Computed values

## orthorhombic ordered W0.75Mo0.25Si2 (space group Cmmm, #65), V(Si)^0 defect (next to 3 Mo, 5 Si and 2 W), 36-atom supercell, elemental reference states
DFT-r2SCAN results
E_form: 2.75 eV

## orthorhombic Na2SO4 (space group Cmcm, #63), V(Na)^0 defect (4-fold site), 28-atom supercell, elemental reference states
DFT-PBEsol results
E_form: 4.73 eV